Simulation summary

Crystal & Space group & Theory & Volume [Å³/atom] \\
\hline
LaPd2GaGe & P4/nmm & DFT (PBEsol) & 19.0 \\